Computed values

r2SCAN, of the electrons alone, at long wavelengths gives Cs2Al2As2O7 [Imm2] a real part of the refractive index of 1.671 and a birefringence Δn of 0.048.
r2SCAN, of the electrons alone, at long wavelengths gives orthorhombic HgSCN [Pnnm, no. 58] a real part of the refractive index of 2.067 and a birefringence Δn of 0.714.
r2SCAN, of the electrons alone, at long wavelengths gives triclinic W₄Rb₂O₁₃ [P1, no. 1] a real part of the refractive index of 2.091 and a birefringence Δn of 0.043.
r2SCAN, of the electrons alone, at long wavelengths gives tetragonal NaSi₂BO₆ [P4₃2₁2, no. 96] a real part of the refractive index of 1.541 and a birefringence Δn of 0.001.
r2SCAN, of the electrons alone, at long wavelengths predicts that cubic Al₂Sr₁₀ClF₂₅ [Fd3̄m, no. 227] has a real part of the refractive index of 1.502 and a birefringence Δn of 0.000.
r2SCAN, of the electrons alone, at long wavelengths predicts that trigonal ReBiCs₂O₆ [P3m1, no. 156] has a real part of the refractive index of 1.614 and a birefringence Δn of 0.079.
r2SCAN, of the electrons alone, at long wavelengths predicts that SrMgGe [Pnma] has a real part of the refractive index of 4.010 and a birefringence Δn of 0.329.
PBE, of the electrons alone predicts that monoclinic NbBiO₄ [P2/c, no. 13] has a real part of the refractive index of 2.610 and a birefringence Δn of 0.317.
r2SCAN, of the electrons alone, at long wavelengths predicts that monoclinic Y₂BaSi₃O₁₀ [P2₁/m, no. 11] has a real part of the refractive index of 1.746 and a birefringence Δn of 0.027.
r2SCAN, of the electrons alone, at long wavelengths gives monoclinic BiNaSe₂ [C2/c, no. 15] a real part of the refractive index of 3.408 and a birefringence Δn of 0.782.
r2SCAN, of the electrons alone, at long wavelengths gives rhombohedral KNaO₂C₂N₂ [R3m, no. 160] a real part of the refractive index of 1.447 and a birefringence Δn of 0.237.
r2SCAN, of the electrons alone, at long wavelengths gives monoclinic BeLiN [P2₁/c, no. 14] a real part of the refractive index of 2.028 and a birefringence Δn of 0.148.
r2SCAN, of the electrons alone, at long wavelengths predicts that alpha-V₂O₅ has a real part of the refractive index of 2.238 and a birefringence Δn of 0.529. In experiments on it, the refractive index is 2.42.
r2SCAN, of the electrons alone, at long wavelengths gives orthorhombic Pb(HCO₂)₂ [P2₁2₁2, no. 18] a real part of the refractive index of 1.741 and a birefringence Δn of 0.073.
r2SCAN, of the electrons alone, at long wavelengths gives hexagonal NaI₂F [P6̄m2, no. 187] a real part of the refractive index of 1.914 and a birefringence Δn of 0.604.
r2SCAN, of the electrons alone, at long wavelengths gives AlO(CNO) [Pmmn] a real part of the refractive index of 1.674 and a birefringence Δn of 0.379.
r2SCAN, of the electrons alone, at long wavelengths predicts that rhombohedral Li₅KSb₂ [R3̄m, no. 166] has a real part of the refractive index of 2.705 and a birefringence Δn of 0.055.
r2SCAN, of the electrons alone, at long wavelengths gives cubic MgKBO₃ [P2₁3, no. 198] a real part of the refractive index of 1.540 and a birefringence Δn of 0.000.
r2SCAN, of the electrons alone, at long wavelengths predicts that Ra2ScAsO6 [Fm-3m] has a real part of the refractive index of 2.139 and a birefringence Δn of 0.000.
r2SCAN, of the electrons alone, at long wavelengths predicts that rhombohedral W₂BaK₂O₈ [R3̄m, no. 166] has a real part of the refractive index of 1.689 and a birefringence Δn of 0.041.
PBEsol, of the electrons alone, at long wavelengths predicts that Be2Os(CN)6 [Immm] has a real part of the refractive index of 1.692 and a birefringence Δn of 0.121.
r2SCAN, of the electrons alone, at long wavelengths predicts that rhombohedral NbCuCl₆ [R3̄, no. 148] has a real part of the refractive index of 2.927 and a birefringence Δn of 0.155.
r2SCAN, of the electrons alone, at long wavelengths gives pyrite-type ZnO₂ a real part of the refractive index of 1.947 and a birefringence Δn of 0.000.
r2SCAN, of the electrons alone predicts that high-pressure orthorhombic FeP₄ has a real part of the refractive index of 4.156 and a birefringence Δn of 0.208.